Simulation summary

1. Ca3 Cu1 In3 Si2 (#157), neutral O(i) defect, calculated in a cell of 27 atoms: DFT (r2SCAN) density of states within about 0.4 eV of the Fermi level 0.255 states/eV per atom
2. LaSb (P4/mmm), (110) surface, 17.5 Å film: DFT (r2SCAN) (remark: doubtful) density of states within about 0.2 eV of the Fermi level 0.377 states/eV per atom
3. H1 Hf3 O8 Sr3 (#1), closely spaced dopants: r2SCAN+rVV10 (remark: doubtful: the cells may differ in a second way, such as a distortion that only some of them made, so their differences needn't come from the stated change) interaction energy of the pair (negative for attraction) -1.118 eV
4. In2 Mg1 Rh3 (#123): PET-MAD-S 1.6 (machine-learned potential) volume 16 Å³/atom
5. (001) B1 H4 K1 surface (#137), thickness t = 6.5 Å: hybrid DFT (HSE06) surface energy 0.1 J/m2
6. O4 Ti1 W1 (#26), N(O) defect (next to 2 W), sublattice concentration 1/16: DFT-PBEsol density of states within about 0.4 eV of the Fermi level 0.434 states/eV per atom
7. (11-20) Ca1 O6 Pd1 Se1 surface (#149), thickness t = 5.0 Å: hybrid DFT (HSE06) ionization potential 7.8 eV
8. La2 Na1 O6 Ta1 (#146), neutral Vac(La) defect (site 2 of 2), calculated in a cell of 30 atoms: DFT-PBEsol net spin moment of the cell 3 μB, largest spin moment on one atom 0.356 μB